DFT results

When Cmcm Pd3S(110) on Fd-3m MgAl2O4(110) is calculated with r2SCAN+rVV10 (remark: this method failed a lab check: work of separation), the work of interfacial separation is 1.13 J/m².

When the ZnTe(110)/Lu3Si5 interface is calculated with r2SCAN with HSE06 band edges (remark: this method failed a lab check: a barrier's change between two contacts on one III–V crystal; this method failed a lab check: a barrier's change between two nitrides or other such compounds on Si or Ge), the n-type barrier height is 0.99 eV and the p-type barrier height is 0.97 eV.

We ran r2SCAN+rVV10 on Pm-3m FeRh(110) on Im-3m Fe(110) and found that its work of interfacial separation is 5.50 J/m², its minimum interfacial distance is 2.50 Å and its contact potential difference Φ(FeRh) − Φ(Fe) is 0.02 eV.

We ran DFT (r2SCAN) on Cd substituting for Ga or In at the In0.5Ga0.5P/GaAs(001) interface (areal density 1.56 × 10¹⁴ cm⁻²) and found that its interface segregation energy with respect to a bulk-like site in GaAs is -0.10 eV, its interface segregation energy with respect to a bulk-like site in In0.5Ga0.5P is -0.15 eV and its site-energy difference ΔE (In0.5Ga0.5P interior − GaAs interior) is 0.04 eV.